Simulation summary

With HSE06 ΔSCF on r2SCAN+rVV10 geometries, we obtain for a surface Ga atom (bonded to 4 N; 2.6 Å below the surface's top heavy atom; one of 6 alike) of GaN(10-10), with one OH on each top Ga and one H on each top N (remark: its lab check passed, but had no case like this) a Ga 2p3/2 binding energy shift relative to the substrate peak of 0.23 eV.

With RPBE on r2SCAN geometries, we obtain for S substituting for Au at the unstable stacking fault for 1/6[11-2] slip on (111) in gold (space group Fm-3m, No. 225) (remark: not checked against measurements; a lower structure may be missing) a ΔE_seg (site adjacent to the fault plane, nearest position, negative = segregation favored) of -0.117 eV.

Calculations on the point defect Ir_Si in alpha-quartz silicon dioxide (space group P3221, No. 154) (spin-polarized, total moment 0 μB at charge state +1 and 1 μB at charge state 0, not the lowest-energy structure but a metastable one at charge state 0) with hybrid DFT (HSE06) yield a generalized coordinate change ΔQ, charge states +1/0 of 4.09 amu^½ Å and a largest atomic displacement between the +1 and 0 charge states of 0.34 Å.

With r2SCAN+rVV10//rev-vdW-DF2, we obtain for the reaction RhCl(CO)2* + SiCl3* → Rh(CO)2* + SiCl4* on Si-terminated MnP-type RhSi(011) (axes b < a < c) (remark: the same calculation in rev-vdW-DF2 missed its lab check; the path may rise further; only an estimate, as no saddle converged; the top lies below the separated reactants or products) an E_a relative to separately adsorbed reactants of 0.60 eV.